Crystal; Symmetry; System; Functional; Remark; Defect formation energy [eV]
Hf2TaSSe5; -; neutral selenium-site vacancy (site 1 of 5) in a sheet, 27-atom simulation cell, with respect to the elemental phases; PBEsol; -; 3.13
Mg2ZnO3; No. 65; neutral magnesium-site vacancy (site 3 of 3), 48-atom simulation cell, with respect to the elemental phases; SOGGA; doubtful: it includes the strain energy of another functional's geometry; 7.24